According to r²SCAN, GaN (F-43m) (in shear on (111) along [11-2], other stresses relaxed) has a frequency of the softest non-translational phonon mode in a small supercell under 42% shear strain (negative values denote imaginary modes) of 3.93 THz.
According to HSE, the $\mathrm{Sc_{Al}}$–$\mathrm{V_{N}}$ pair in 2H-aluminum nitride (charge 0, spin 1/2, about Cs symmetry, nucleus: Al with 4 N at 1.86 to 1.90 Å, 3.26 Å from the atom with the most spin, mean of 2 alike) (remark: the isotropic part lacks core polarization) has an isotropic hyperfine parameter a for ²⁷Al of 9.48 MHz and a ²⁷Al dipolar hyperfine coupling b (A$_{∥}$ = a$_{iso}$ + 2b) of 0.79 MHz.